Computed values

## Co2Pt, (001) film, about 11 Å thick, with Rh for the outermost Co
PBEsol+SOC results
work function: 5.3 eV

## CaAg$_{2}$ZnF$_{8}$ [C2/m], (010) facet, 10.3 Å thick film
r²SCAN+D3(BJ) results
DOS within ~0.2 eV of E$_{F}$: 0.482 states/eV per atom

## ScNaGe2O6 [C2/c, monoclinic], (001) facet, 10.7 Å thin film
BEEF-vdW results
VBM depth below vacuum: 6.1 eV

## Co$_{2}$Ge [Pnma], (100) facet, 4.9 Å thick film
PBEsol results
computed band gap E$_{g}$: 0.0 eV
experiment: bulk Co2Ge (hexagonal, P63/mmc): band gap 0 eV (metallic, no gap)

## PbO$_{2}$ [Pnma]
r2SCAN results
a-axis length: 8.087 Å
cell parameter along the b axis: 3.512 Å
cell parameter along the c axis: 5.633 Å

## ScCuIn [P6$_{3}$/mmc], Hf$_{Sc}$ center, on 1 of 12 sublattice sites
r²SCAN+SOC results
DOS within ~0.4 eV of E$_{F}$: 0.627 states/eV per atom

## WVS4 [#51]
LDA results
remark: doubtful: it includes the strain energy of another functional's geometry
ΔE$_{f}$: -1.0 eV per atom

## Pd5In2Ge [Pbam], (100) surface, 14.0 Å film
r²SCAN+SOC results
remark: doubtful: it includes the strain energy of another functional's geometry
E$_{surf}$: 1.0 J m-2

## HfPd5Al [P4/mmm], Au substituting for Pd (12-fold site), 1 in 20
HISS results
DOS within ~0.4 eV of E$_{F}$: 0.132 states/eV per atom

## HfMoPt$_{4}$Si$_{6}$ [Pm], Ge$_{Si}$ center (next to 2 Hf, 2 Mo and 2 Pt), on 1 of 12 sublattice sites
rev-vdW-DF2 results
DOS within ~0.4 eV of E$_{F}$: 0.285 states/eV per atom

## Re2SSeTe2, As substituting for S in a sheet, 1 in 6
r2SCAN results
substitutional energy: 1.4 eV

## herzenbergite (SnS), Ni$_{Sn}$ center, on 1 of 16 sublattice sites
TPSSh results
computed HOMO-LUMO energy gap ΔE$_{HL}$: 0.801 eV
total spin moment m$_{s}$ of the cell: 2 Bohr magnetons
highest spin moment of any atom: 1.337 Bohr magnetons

## stishovite (SiO$_{2}$), Be$_{Si}$ center, on 1 of 16 sublattice sites
r2SCAN results
substitutional energy: 5.7 eV

## Mo$_{2}$Se$_{3}$Te [Pm], two-dimensional structure, 1L
r²SCAN+rVV10 results
ΔE$_{f}$: -0.5 eV per atom

## MnP4 [Cc]
r2SCAN results
a-axis length: 5.096 Å
cell parameter along the b axis: 10.50 Å
cell parameter along the c axis: 10.86 Å

## UNi$_{4}$Zn [F-43m], Cu$_{Ni}$ center, on 1 of 16 sublattice sites
HSE06 results
remark: doubtful: it includes the strain energy of another functional's geometry
substitutional energy: 0.5 eV

## VS$_{2}$ [P4$_{2}$/mnm]
HSE06 results
computed band gap E$_{g}$: 0.0 eV

## NbWSSe$_{3}$ [Pmn2$_{1}$], two-dimensional structure, 1L
r²SCAN+D3(BJ) results
cleavage energy E$_{cl}$: 0.5 J m-2

## Ca$_{2}$Cu$_{4}$SiGe [P-3m1], Zn$_{Cu}$ center (next to 3 Cu and 3 Si), on 1 of 16 sublattice sites
HSE06 results
DOS within ~0.4 eV of E$_{F}$: 0.280 states/eV per atom

## PdAu4In, (100) film, about 9 Å thick (on the ordered crystal's own axes), with Ni for the outermost Au
MGGAC results
spin polarisation in the vicinity of the Fermi level: -24.69 %
highest spin moment of any atom: 0.906 Bohr magnetons

## Sc$_{2}$In$_{2}$GaN$_{5}$ [R-3m], Ga$_{Sc}$[0] center, 30-atom cell, μ$_{i}$ = μ$_{i}$(pure element)
r2SCAN results
formation energy E$_{f}$: 4.3 eV

## VCoAs [Pnma], (001) facet, 3.4 Å thick film
LDA results
magnetization M: 0.0 μB/atom

## delafossite ScCuO2 [R-3m], (11-20) surface, 4.8 Å film
PBEsol results
E$_{vac}$ − E$_{CBM}$: 2.0 eV

## B2 CaPd, V$_{Ca}$[0] center, Ca-rich case, periodic cell with 32 atoms
r²SCAN+SOC results
remark: doubtful: it includes the strain energy of another functional's geometry
formation energy E$_{f}$: 2.8 eV